Simulation summary

r²SCAN predicts that NbCo<sub>2</sub>Al (space group #123) has a near-Fermi-level density of states (DOS, window half-width ≈ 0.4 eV) of 0.701 states/eV per atom. BLYP gives Sn-site Ga in PbSnSe<sub>2</sub> (space group #166) (substituted fraction x = 1/7) (remark: doubtful: it includes the strain energy of another functional's geometry) a substitution energy of -0.1 eV. GGA-PBEsol predicts that a (110)-oriented slab of ScInN<sub>2</sub> (approx. thickness: 9 Å, orientation: {100} (parent cubic basis)) has an electron affinity (EA) of 3.8 eV. HSE06@PBE gives a (110)-oriented slab of magnesium telluride (thickness ≈ 12 Å, Se substituted for the outermost Te) a theoretical direct band gap of 1.443 eV. HSE06@PBE predicts that B12AsP (space group R3m) has a theoretical energy gap of 3.3 eV. WC gives the (010) face of InGa<sub>2</sub>P<sub>3</sub> (space group #44) (17.7 Å thick film) (remark: doubtful: it includes the strain energy of another functional's geometry) a surface energy per unit area of 0.8 J/m². GGA-PBE gives the (11-20) face of MgCdZnTe<sub>3</sub> (space group #156) (6.8 Å thick film) a mean distance to the closest neighbouring atom of 2.715 Å, a height difference between the highest and lowest nuclei in the film of 5.075 Å and a separation of the closest pair of atoms of 2.617 Å. LDA predicts that the (11-20) face of NiCo<sub>2</sub>Ge<sub>2</sub> (space group #156) (7.7 Å thick film) has a mean distance to the closest neighbouring atom of 2.314 Å, a height difference between the highest and lowest nuclei in the film of 5.991 Å and a separation of the closest pair of atoms of 2.208 Å.